Within rev-vdW-DF2 with spin-orbit coupling, an antiparallel bilayer of Sb2Te3 in AbCaB CbAcB stacking (registry given bottom first, anions in caps) (remark: not checked against measurements; rough, as the gap is nearly or fully closed) is found to have a V_top − V_bottom (mean electrostatic potential at each layer's atoms) of 41.6 mV.

a parallel bilayer of WSi2N4 in AbBcBbA BcCaCcB stacking (under a vertical pressure of 8 GPa, sites lettered from the bottom, anions in capitals) was studied in rev-vdW-DF2 with spin-orbit coupling (remark: not checked against measurements), where its V_top − V_bottom (mean electrostatic potential at each layer's atoms) equals 358.3 mV.